DFT results

triclinic K7(P6O18)(NO3)·H2O (P1, triclinic) was studied in r²SCAN, where its C11 equals 47.0 GPa, its C12 equals 20.5 GPa, its C13 equals 20.5 GPa, its C22 equals 46.7 GPa, its C23 equals 14.2 GPa and its C33 equals 52.6 GPa.

Within r²SCAN, monoclinic Hf2FeGe2 (C2/m, monoclinic) is found to have a density of states at the Fermi energy including spin-orbit interaction of 0.40 per eV per atom.

Within r²SCAN, cubic SrCaPt4 (F-43m, cubic) is found to have a compression modulus of 139 GPa.

Within r²SCAN, trigonal Ag3Co(CN)6 (P-31m, trigonal) is found to have a Bader partial charge averaged over Ag sites of 0.65 e, a Bader partial charge averaged over Co sites of 1.03 e, a Bader partial charge averaged over C sites of 0.94 e and a Bader partial charge averaged over N sites of -1.44 e.

Within r²SCAN, tetragonal TaAuAl2 (P4/mmm, tetragonal) is found to have a mean Bader atomic volume of tantalum of 19.1 Å^3, a mean Bader atomic volume of gold of 24.9 Å^3 and a mean Bader atomic volume of aluminum of 10.0 Å^3.

orthorhombic Ce2TeSe3 (Pma2, orthorhombic) was studied in r2SCAN+rVV10, where its density of states at the Fermi energy including spin-orbit interaction equals 0.08 per eV per atom.

Within r²SCAN, rhombohedral BaSc(BO3)2 (R-3, rhombohedral) is found to have a C15 of -7.7 GPa.

Rb2Np3IrO12 (P1) was studied in r2SCAN+U, where its mean Bader atomic volume of rubidium equals 30.7 Å^3, its mean Bader atomic volume of neptunium equals 14.4 Å^3, its mean Bader atomic volume of iridium equals 11.8 Å^3 and its mean Bader atomic volume of oxygen equals 16.1 Å^3.